DFT results

## Ta3Ga2 in P4/mbm, r2SCAN structure
r2SCAN + spin-orbit coupling + Boltzmann transport with a constant mean free path results
remark: the same calculation in r2SCAN missed its lab check; so anisotropic that a polycrystal's value can lie far from the mean
ordinary R$_{H}$ (B ∥ a, B → 0, 295 K): 5.43 ×10⁻¹⁰ m³/C
295 K low-field ordinary Hall coefficient (B along c, electrons negative, holes positive): -3.25 ×10⁻¹⁰ m³/C
direction-averaged initial slope dρ_H/dB of the ordinary Hall resistivity at 295 K (negative if electron-like): 2.54 ×10⁻¹⁰ m³/C

## kotulskite (palladium monotelluride) in P6$_{3}$/mmc, #194, r2SCAN structure
PBEsol + Boltzmann transport with a constant relaxation time results
remark: the same calculation in r2SCAN missed its lab check on Hall coefficients for a constant mean free path; the mean Hall coefficient's sign depends on the scattering that is assumed
ordinary R$_{H}$ (B ∥ a, B → 0, 295 K): 1.89 ×10⁻¹⁰ m³/C
295 K low-field ordinary Hall coefficient (B along c, electrons negative, holes positive): -1.09 ×10⁻¹⁰ m³/C
direction-averaged initial slope dρ_H/dB of the ordinary Hall resistivity at 295 K (negative if electron-like): 0.898 ×10⁻¹⁰ m³/C